Computed values

hexagonal Sc2TiO (#194) (biaxially strained by +1% in the (0001) plane) was studied in SevenNet-l3i5 (machine-learned potential), where its cell volume per atom equals 16 Å³/atom.
Within SevenNet-l3i5 (machine-learned potential), orthorhombic NbNiSi3 (#65) (-1.6% axial strain in the [001] direction) is found to have a cell volume per atom of 14 Å³/atom.